First-principles data

We ran WC on GaN (gallium mononitride) in P63/mmc and found that its E − EWZ is 575.0 meV atom⁻¹. When AlN in P-6m2 is calculated with revPBE (remark: doubtful: it includes the strain energy of another functional's geometry), the E − EWZ is 831.2 meV atom⁻¹. When ZnO in P42/mnm is calculated with PBE+D3(BJ), the E − EWZ is 33.54 meV atom⁻¹.